GGA-PBE run on Pb4C3Ge [Amm2, No. 38] finished: volume = 22.7 Å³/atom
r²SCAN run on Cs4Ge3S3 [Fmm2, No. 42] finished: volume = 36.9 Å³/atom